First-principles data

We ran RPBE//rev-vdW-DF2 on the reaction Ru(dmpd)2* → Ru(CH3C(CH)CHC(CH2)CH3)(dmpd)* + H* on Ru(0001) precovered with 5.0 H per nm² (1.59 nm² cell, dmpd: 2,4-dimethylpentadienyl) (remark: the search may have missed a lower arrangement of the layer; any barrier to entering the layer is left out) and found that its energy of the transition state relative to the gas-phase reactant is 1.48 eV.
We ran r²SCAN+rVV10//rev-vdW-DF2 on the reaction IrCp(CO)2* → Ir(cyclo[CCHCHCHCH])(CO)2* + H* on Ir(111) precovered with 5.0 O per nm² (1.61 nm² of surface per periodic cell) (remark: the same calculation in rev-vdW-DF2 missed its lab check on clean surfaces' barriers) and found that its energy of the transition state relative to the gas-phase reactant is -2.95 eV and its energy of the transition state less that on the clean surface, both relative to the gas is 0.51 eV.